First-principles data

[PET-OMat-S (machine-learned potential)] Hf3Sc2Zn (P4/mmm, No. 123): energy of formation = -0.01 eV per atom
[DFT-LDA] RhAsTe (Pmn21, No. 31): energy of formation = -0.47 eV per atom
[DFT (PBEsol)] Li3BaSr2P3 (R32, No. 155): energy of formation = -0.92 eV per atom
[DFT-LDA] TiIrCu (Cmcm, No. 63): energy of formation = -0.47 eV per atom